RPBE on r2SCAN+rVV10 geometries gives a slab of hexagonal wurtzite Al0.75Y0.25N(0001) in contact on both sides with the (0001) surface of short-circuited hafnium electrodes (8 cation planes thick, ordered alloy with zigzag chains of the rarer cation, hcp Hf strained to fit the film, single domain) (remark: not checked against measurements; the electrode is strained by up to 5.0%; an interface reacted; a band edge may be pinned at the Fermi level) an out-of-plane electric field in the film (negative if it opposes the polarization) of 2.9 MV/cm. TASK on r2SCAN+rVV10 geometries predicts that a shorted capacitor of polar (Pca21) Hf0.5Zr0.5O2 (001) between Si-ended CoSi2(001) electrodes (16 cation planes thick, ordered alloy, fluorite-type CoSi2 strained to fit the film, abrupt single-domain model, polarization counted from cubic fluorite) (remark: not checked against measurements; the electrode is strained by up to 5.1%) has an out-of-plane electric field in the film (negative if it opposes the polarization) of 0.1 MV/cm. RPBE on r2SCAN+rVV10 geometries predicts that a ferroelectric Pca2_1 HfO2(001) film sandwiched between Zr-terminated ZrN(111) electrodes under short-circuit conditions (8 cation planes thick, rock-salt ZrN strained to fit the film, abrupt single-domain model, polarization counted from cubic fluorite) (remark: not checked against measurements; the electrode is strained by up to 6.9%) has an out-of-plane electric field in the film (negative if it opposes the polarization) of -2.4 MV/cm. r2SCAN+rVV10 predicts that a shorted capacitor of polar (Pca21) Hf0.5Zr0.5O2 (001) between Ta-ended TaN(111) electrodes (8 cation planes thick, ordered alloy, rock-salt TaN strained to fit the film, abrupt single-domain model, polarization counted from cubic fluorite, with 1 O removed for each outermost cation at its top interface, polarized toward the top interface) (remark: not checked against measurements; an electrode reconstructed) has an out-of-plane electric field in the film (negative if it opposes the polarization) of -2.5 MV/cm. LDA on r2SCAN+rVV10 geometries predicts that a shorted capacitor of polar (Pca21) Hf0.5Zr0.5O2 (001) between Mo(001) electrodes (8 cation planes thick, ordered alloy, bcc Mo strained to fit the film, abrupt single-domain model, polarization counted from cubic fluorite) (remark: not checked against measurements; the electrode is strained by up to 5.6%) has an out-of-plane electric field in the film (negative if it opposes the polarization) of 2.3 MV/cm. r2SCAN+rVV10 predicts that a ferroelectric Pca2_1 Hf0.5Zr0.5O2(001) film sandwiched between N-terminated TiN(111) electrodes under short-circuit conditions (8 cation planes thick, ordered alloy, rock-salt TiN strained to fit the film, abrupt single-domain model, polarization counted from cubic fluorite, with 1 O added for each outermost cation at its top interface, polarized away from the top interface) (remark: not checked against measurements; an electrode reconstructed; sensitive to spin) has an out-of-plane electric field in the film (negative if it opposes the polarization) of 3.3 MV/cm. r2SCAN+rVV10 predicts that a ferroelectric Pca2_1 Hf0.5Zr0.5O2(001) film sandwiched between O-terminated RuO2(100) electrodes under short-circuit conditions (8 cation planes thick, ordered alloy, rutile RuO2 strained to fit the film, abrupt single-domain model, polarization counted from cubic fluorite, with 1/2 N added for each outermost cation at its top interface, polarized toward the top interface) (remark: not checked against measurements; sensitive to spin) has an out-of-plane electric field in the film (negative if it opposes the polarization) of -2.0 MV/cm. r2SCAN+rVV10 predicts that a shorted capacitor of polar (Pca21) Hf0.5Zr0.5O2 (111) between Ru(0001) electrodes (6 cation planes thick, ordered alloy, hcp Ru strained to fit the film, abrupt single-domain model, polarization counted from cubic fluorite, with Ge in place of all the outermost cations at its top interface, polarized away from the top interface) (remark: not checked against measurements) has an out-of-plane electric field in the film (negative if it opposes the polarization) of -3.0 MV/cm. RPBE on r2SCAN+rVV10 geometries gives a ferroelectric Pca2_1 ZrO2(001) film sandwiched between Mo(110) electrodes under short-circuit conditions (8 cation planes thick, bcc Mo strained to fit the film, abrupt single-domain model, polarization counted from cubic fluorite, with 1/2 O removed and 1/2 N added for each outermost cation at its top interface, polarized away from the top interface) (remark: not checked against measurements) an out-of-plane electric field in the film (negative if it opposes the polarization) of 0.5 MV/cm. RPBE on r2SCAN+rVV10 geometries predicts that a shorted capacitor of polar (Pca21) Hf0.5Zr0.5O2 (001) between O-ended IrO2(100) electrodes (8 cation planes thick, ordered alloy, rutile IrO2 strained to fit the film, abrupt single-domain model, polarization counted from cubic fluorite, with 1/2 O removed for each outermost cation at its top interface, polarized away from the top interface) (remark: not checked against measurements) has an out-of-plane electric field in the film (negative if it opposes the polarization) of -5.1 MV/cm. PBEsol on r2SCAN+rVV10 geometries predicts that a shorted capacitor of monoclinic (P21/c) Hf0.5Zr0.5O2 (001) between Ni(001) electrodes (8 cation planes thick, ordered alloy, clamped to the polar phase's lattice, twofold axis a along the polar phase's long axis, fcc Ni strained to fit the film, abrupt single-domain model) (remark: not checked against measurements) has an out-of-plane electric field in the film (magnitude) of 0.0 MV/cm. LDA on r2SCAN+rVV10 geometries gives the short-circuited TaC(111)/wz-Al0.75Y0.25N(0001)/TaC(111) heterostructure with each electrode terminated by its C plane (8 cation planes thick, ordered alloy with zigzag chains of the rarer cation, rock-salt TaC strained to fit the film, abrupt single-domain model) (remark: not checked against measurements; the electrode is strained by up to 6.2%) an out-of-plane electric field in the film (negative if it opposes the polarization) of 4.5 MV/cm. r2SCAN+rVV10 gives a shorted capacitor of wurtzite Al0.86B0.14N (0001) between N-ended TiN(111) electrodes (8 cation planes thick, ordered alloy with zigzag chains of the rarer cation, rock-salt TiN strained to fit the film, single domain) (remark: not checked against measurements; an electrode reconstructed; an interface reacted) an out-of-plane electric field in the film (negative if it opposes the polarization) of -0.2 MV/cm. PBEsol on r2SCAN+rVV10 geometries predicts that a shorted capacitor of wurtzite Al0.67Sc0.33N (0001) between Mo(110) electrodes (8 cation planes thick, ordered alloy with zigzag chains of the rarer cation, bcc Mo strained to fit the film, abrupt single-domain model, with Ta in place of the metal of the electrode's first plane at its top interface, polarized away from the top interface) (remark: not checked against measurements) has an out-of-plane electric field in the film (negative if it opposes the polarization) of 3.7 MV/cm.